Computed values

Task: estimate the r²SCAN + T-matrix result for interstitial Na in diamond cubic Si (Fd-3m) (charge +1) (remark: not checked against measurements).
Answer: lowest resonant phonon-scattering frequency (sharp or broad, from the scattering phase shifts) 7.2 THz

Task: estimate the r²SCAN + T-matrix result for a Ti-for-In substitution in zinc-blende indium monophosphide (charge +1) (remark: not checked against measurements; the defect's scattering is probably a little low; a charged defect's resonance can depend on the cell's size).
Answer: lowest resonant phonon-scattering frequency (sharp or broad, from the scattering phase shifts) 3.0 THz

Task: estimate the PBEsol (partly with r²SCAN force constants) + T-matrix result for W on C's site in C (Fd-3m) (charge -1, 1 unpaired electron) (remark: not checked against measurements; leaves out scattering by the defect's spin or reorientation; rough, as its electronic state depends on the k-points; rough, as its distortion may be an artifact of one k-point; the force constants are rough; sensitive to a small gap between the defect's levels).
Answer: lowest resonant phonon-scattering frequency (sharp or broad, from the scattering phase shifts) 3.8 THz

Task: estimate the r²SCAN + T-matrix result for a Cd-for-C substitution in zinc-blende carborundum (charge +1, 3 unpaired electrons) (remark: not checked against measurements; the defect's scattering is probably a little low; a charged defect's resonance can depend on the cell's size; leaves out scattering by the defect's spin or reorientation).
Answer: lowest resonant phonon-scattering frequency (sharp or broad, from the scattering phase shifts) 2.8 THz

Q: What does PBEsol (partly with r²SCAN force constants) + T-matrix give for a vacancy on the N sublattice of wurtzite gallium mononitride (charge +3) (remark: not checked against measurements; the defect's scattering is probably a little low; a charged defect's resonance can depend on the cell's size; a lower structure may have been missed; this charge state may not be the stable one)?
A: The lowest resonant phonon-scattering frequency (sharp or broad, from the scattering phase shifts) is 3.2 THz.

Task: estimate the HSE06 (partly with r²SCAN force constants) + T-matrix result for an Al interstitial defect in beta-trisilicon tetranitride (charge +3) (remark: not checked against measurements; the defect's scattering is probably a little low; a charged defect's resonance can depend on the cell's size; this method makes the pure crystal's conductivity far too high).
Answer: lowest resonant phonon-scattering frequency (sharp or broad, from the scattering phase shifts) 3.9 THz

Q: What does r²SCAN + T-matrix give for Y on B's site in BN (F-43m) (neutral) (remark: not checked against measurements)?
A: The lowest resonant phonon-scattering frequency (sharp or broad, from the scattering phase shifts) is 4.5 THz.

Q: What does PBEsol (partly with r²SCAN force constants) + T-matrix give for a Na interstitial defect in c-boron monoarsenide (charge +1) (remark: not checked against measurements)?
A: The lowest resonant phonon-scattering frequency (sharp or broad, from the scattering phase shifts) is 7.7 THz.

Q: What does PBEsol (partly with r²SCAN force constants) + T-matrix give for a Co-for-B substitution in zinc-blende boron monophosphide (charge +1, 1 unpaired electron) (remark: not checked against measurements; leaves out scattering by the defect's spin or reorientation; rough, as its spin state depends on the k-points)?
A: The lowest resonant phonon-scattering frequency (sharp or broad, from the scattering phase shifts) is 3.0 THz.